Simulation summary

Formula & Symmetry & Case & Theory & Remark & Result \\
\hline
bare α-quartz SiO2(0001), closed by siloxane bridges & - & O atom (bonded to C and Al, and to Si of the surface) of intact adsorbed AlMe2(OiPr), coverage 0.70 per nm² & HSE06 ΔSCF on r2SCAN+rVV10 geometries & its lab check passed, but had no case like this & O 1s BE (vs. E_vac of the adsorbate-free surface, one-point calibration to experiment) 537.94 eV; O 1s relative binding energy (substrate line set to zero) -0.36 eV \\
wet-etch step in which HF and H3O⁺ in water jointly break the W-O bond of the WO3 cluster model WO2(OH)-OWO2OH & - & 3 further explicit waters, etchant at 1 mol/L, its parts already together, a path on which the metal first binds the new group & r2SCAN-D4/SMD//B3LYP-D4 & this method missed its lab check; no saddle was found, so a constrained structure stands in for it; includes the metal's uptake of water; the metal may hold too few waters; forms with a further bridge, which can be much lower, were left out & free energy of the second transition state (W–O bond breaking) relative to the isolated reactants at 25 °C -5.2 kJ mol⁻¹ \\
the reaction Al(CH3)2Cl* → Al(CH3)2* + Cl* on Al-terminated Al3Ta(110) precovered with 15.1 F per nm² & - & 1.4 nm² cell & RPBE//rev-vdW-DF2 & the layer has a lower arrangement that the search missed; the surface itself rearranges; counts from the reactant's rearranged layer; the search may have missed a lower arrangement of the layer; may include a further rebuilding of the surface; it binds differently on the clean surface; the clean surface's value is doubtful & ETS(covered) − ETS(clean), both relative to the gas phase -0.76 eV \\
transition state in the aqueous cleavage of Ti-O in the Ti(OH)3-OTi(OH)3 model cluster of TiO2 by the OH⁻ ion & - & 6 further explicit waters, etchant at 1 mol/L, hydrolysis; at this point: Ti-O breaks & ωB97M-V/SMD//B3LYP-D4 & - & WBI of the Ti–O bond to the leaving group 0.10; IAO partial charge of the central Ti 1.50 e; leaving-oxygen IAO charge -0.82 e \\
single Sb adatom at an A step (with a square microfacet) of Zn(0001) & - & - & transition-state theory on PBEsol with r2SCAN+rVV10's prefactor & the same calculation in r2SCAN+rVV10 missed its lab check on barriers; only a scale, as the barrier is under 3 kT & per-path rate constant for adatom hopping on the terrace at 250 °C 1.2e+11 s⁻¹; per-path rate constant for adatom hopping on the terrace at 400 °C 2.3e+11 s⁻¹ \\
amorphous In-Zn oxide (In:Zn = 5:1) & - & O atom (of a hydroxyl; neighbours In at 2.24 Å (which has 6 O), In at 2.42 Å (5 O), In at 2.51 Å (5 O); H at 0.971 Å; 0.97 Å from the defect) at an O vacancy holding two H (charge +2; as one H on metal and a hydroxyl; the missing O was bonded to 3 In; nearest metals In at 2.0 Å, In at 2.3 Å, In at 2.7 Å, Zn at 2.8 Å and In at 3.5 Å) & LAK ΔSCF on r2SCAN geometries & a learned potential made the glass; without the cell's charged background, about 0.2 eV higher per unit of positive charge & O 1s core-level shift (CLS) from the mean O binding energy in the pristine film 1.84 eV \\
NTa & P-6m2 & diffusion of interstitial Cl, at rest Cl takes a site of N and pushes that atom out & RPBE on rescaled r2SCAN geometries & not checked against measurements; the small cell strains the interstitial, raising its energy; the small cell strains the saddle, raising its energy; a lower path may have been missed; reaching this path from the most stable site may cost more & classical migration barrier in the [001] direction (no zero-point correction) 3.62 eV; diffusion barrier along [001] with r2SCAN zero-point correction 3.60 eV \\
m-hafnium dioxide & - & Tc on the Hf site, charge -1, spin 1, about C1 symmetry, nucleus: O with 2 Hf at 2.03 to 2.10 Å and 1 Tc at 2.09 Å, 2.09 Å from the atom with the most spin & r2SCAN on HSE06 geometries & - & oxygen-17 quadrupole coupling constant (QCC) -2.83 MHz; net spin within the atom's Voronoi cell 0.042 electrons \\
amorphous Ga2O3 & - & Ga atom (bonded to 5 O; 3.33 Å from the defect) at interstitial H (charge +1; as a hydroxyl; nearest metals Ga at 2.4 Å, Ga at 2.4 Å, Ga at 2.8 Å, Ga at 3.0 Å and Ga at 3.3 Å) & r²SCAN & such values missed their lab check; a learned potential made the glass & ⁷¹Ga quadrupolar coupling constant C_Q 17.2 MHz; EFG asymmetry parameter η 0.42 \\
amorphous In-Ga oxide (In:Ga = 1:5) & - & O atom (bonded to 3 Ga; 2.68 Å from the defect) at interstitial H (charge -1; as a hydroxyl; nearest metals Ga at 2.4 Å, Ga at 2.5 Å, Ga at 2.5 Å, Ga at 2.7 Å and Ga at 2.8 Å) & r²SCAN & not checked against measurements; a learned potential made the glass; metals trap two of the electrons, and in HSE06 such forms are almost never as stable as charge +1; without the cell's charged background, about 0.2 eV higher per unit of positive charge; with the core hole its sign may differ & initial-state contribution to the O 1s binding energy shift from the average over O atoms in the defect-free film 0.37 eV; initial-state chemical shift of the O 1s XPS binding energy from the same atom's defect-free value -0.42 eV \\
amorphous phase of In-Ga-Zn-O with 4:1:1 cation stoichiometry & - & Ga atom (bonded to 5 O; to 4 O without the defect; 2.29 Å from the defect) at interstitial H (charge +1; as a hydroxyl; nearest metals Ga at 2.3 Å, Ga at 2.6 Å, In at 2.7 Å, Zn at 3.2 Å and In at 3.2 Å) & LAK on r2SCAN geometries & such values missed their lab check; a learned potential made the glass & ⁷¹Ga quadrupolar coupling constant C_Q 17.5 MHz \\
Ni(111) under 3% of biaxial compression & - & - & r2SCAN+rVV10 & - & vacuum work function 5.09 eV \\